{"compound": "SiOCH model surface of methylated a-SiO₂ (2.8 Si-CH₃/nm², 1.4 OH/nm²)", "system": "reaction O-H* + Si2Cl6 → O-Si(SiCl3)Cl2* + HCl, 1.45 nm² supercell, gas pressure 10 Pa", "method": "transition-state theory on optB88-vdW//r²SCAN+rVV10", "remark": "r2SCAN+rVV10 missed its lab check on sticking probabilities; one patch of a glass that a learned potential made; the slab may have a lower form", "Arrhenius activation energy Ea with the adsorbed state as initial state, T = 250 °C [eV]": 0.83, "log10 of the rate constant from the adsorbed state in s⁻¹ at 250 °C": 2.9, "log10 of the backward rate constant (s⁻¹) at 250 °C": 0.3, "log10 of the reactive sticking coefficient at 250 °C": -7.8}
{"compound": "NH₂/NH-terminated amorphous Si₃N₄ (4.3 NH₂/nm², 4.3 NH/nm²)", "system": "reaction N-H* + Ru(dmpd)2 → N-Ru(dmpd)* + Hdmpd (Ru(dmpd)2 = bis(2,4-dimethylpentadienyl)ruthenium) at a full inhibitor layer of acetic acid (bound by AcOH + NH2* → C2H3O2* + NH3; 4.3 per nm²), less one molecule per cell,, 1.16 nm² supercell, gas pressure 10 Pa", "method": "transition-state theory on rev-vdW-DF2//r²SCAN+rVV10", "remark": "not checked against measurements; a spectator ligand has slipped on or left its metal; its edge-sharing tetrahedra may be unusually reactive; one patch of a glass that a learned potential made; the slab has a lower form; with estimated vibrations", "Arrhenius activation energy Ea with the adsorbed state as initial state, T = 250 °C [eV]": 2.94, "log10 of the rate constant from the adsorbed state in s⁻¹ at 250 °C": -15.4, "log10 of the backward rate constant (s⁻¹) at 250 °C": 4.7, "log10 of the reactive sticking coefficient at 250 °C": -28.6}